Calculated properties

Compound  Symmetry  Theory  Result
TiW2Rh9  P4/mmm  r²SCAN  shear elastic modulus 168 GPa; elastic modulus 423 GPa; Poisson ratio (ν) 0.25; volumetric mass density 13.2 g/cm^3; bulk modulus under hydrostatic loading 287 GPa; elastic anisotropy (universal index) 0.28
GaCuPd₂Sc₄  No. 166  r²SCAN  zz component of the Pd electric-field-gradient tensor in its principal axis system -0.62 ×10²¹ V/m²; Pd-site field-gradient asymmetry parameter 0.00; absolute value of eQV_zz/h at the palladium nucleus 9.95 MHz; highest Pd NQR frequency 2.98 MHz; zz component of the Cu electric-field-gradient tensor in its principal axis system 0.02 ×10²¹ V/m²; zz component of the Ga electric-field-gradient tensor in its principal axis system -0.68 ×10²¹ V/m²
Ge3H  R-3m  r²SCAN+rVV10  ab-plane effective electron mass 0.075 mₑ; electron effective mass along c 3.5 mₑ
Ti3Zn3O  Fd-3m  r²SCAN  plasma energy ħω_p 2.05 eV; RMS Fermi velocity 1.78 ×10⁵ m/s; resistivity–mean free path product (ρλ) 22.7 ×10⁻¹⁶ Ω m²
C₄H₁₁B₁₀ClNO₃Re  No. 1  r²SCAN+rVV10  N 2p orbital occupancy per atom 2.7; VBM-referenced center of mass of the occupied N 2p partial DOS -6.93 eV; H 1s orbital occupancy per atom 0.9; VBM-referenced center of mass of the occupied H 1s partial DOS -3.28 eV; Re 5d orbital occupancy per atom 5.4; VBM-referenced center of mass of the occupied Re 5d partial DOS -2.91 eV
Cr2Pt9Ga  P4/mmm  r²SCAN  zz component of the Ga electric-field-gradient tensor in its principal axis system 0.00 ×10²¹ V/m²
Nb₂Ti₂La₂Ba₃O₁₅  No. 164  r²SCAN shifted to the HSE06 gap  direct absorption edge (α = 1 μm⁻¹) 4.20 eV; computed onset–gap separation (E_onset − E_gap) 0.17 eV; direct absorption edge (α = 10 μm⁻¹) 4.60 eV; linear absorption coefficient (direct transitions, 589 nm) 0.00 per μm; ideal PCE at 0.5 μm absorber thickness (direct transitions only) 0.0 %
W2Co3Pt4  C2/m  r²SCAN  computed band gap Eg 0.00 eV
Ca3Pu2TaN6  C2/m  r²SCAN  formation energy from the elements -1.47 eV/atom
SbOF₃  No. 2  HSE06  computed min. direct gap 4.95 eV; computed Eg^SOC 4.90 eV; computed smallest direct gap including spin–orbit coupling (SOC) 4.96 eV
Ga₃Ir₂NiZr₂Hf  No. 38  r²SCAN  real part of the dielectric constant at a wavelength of 633 nm 6.6; imaginary part of the dielectric function at 633 nm 24
MnYSrSe₄  No. 11  r²SCAN+rVV10  largest spin magnetic moment in an atom-centered sphere 3.90 μB